r2SCAN molecular dynamics gives the recoil ejection of HfF from the surface of hydroxylated monoclinic HfO2(001), with 7.6 bridging OH per nm², then modified (added HF: 0.9 per nm²) (18.02 eV recoil of HfF as a whole along the outward surface normal, 6 Hf-O bonds to the surface, Hf 1.90 Å below the highest atom, 1.06 nm² cell, 0 K, single trajectory, departing fragment = kicked atoms plus any ligands still attached, minus any atoms that broke away) (remark: may be off, as the trajectory didn't conserve energy well) a rise of the departing fragment at 276.21 fs of 6.52 Å.